ωB97M-V//ωB97X-D3(BJ) predicts that the gas-phase ion-pair formation e⁻ + MoCl4(NMe2) → MoCl3(NMe2)⁺ + Cl⁻ + e⁻ (remark: not checked against measurements) has a thermochemical threshold energy at 0 K of 6.23 eV.